DFT results

ωB97M-V/C-PCM//B3LYP-D4 run on the aqueous oxidation of the Si-C bond of Si(OSiH3)3-CH3 (a cluster model of a low-k organosilicate) by peracetic acid, 3 further explicit waters, etchant at 1 mol/L, multistep oxidation (remark: this method missed its lab check; probably too high, as this functional overestimates saddles with a long O-O bond) finished: Gibbs energy barrier at 25 °C (largest rise from the reactants or any minimum reached first) = 181.0 kJ/mol, log10 of the Eyring rate per bond in s⁻¹ (25 °C, 1 mol/L of etchant) = -18.9
ωB97M-V/SMD//B3LYP-D4 run on reaction of Si(OH)₃-OH with H₃PO₄ in water that breaks the Si-O bond, microsolvated by 3 extra waters, 1 mol/L etchant, associative route (remark: this method missed its lab check) finished: Gibbs energy barrier at 25 °C (largest rise from the reactants or any minimum reached first) = 62.3 kJ/mol, log10 of the Eyring rate per bond in s⁻¹ (25 °C, 1 mol/L of etchant) = 1.9, log10 of the second-order Eyring rate constant per bond in L mol⁻¹ s⁻¹ (25 °C, dilute limit) = 1.9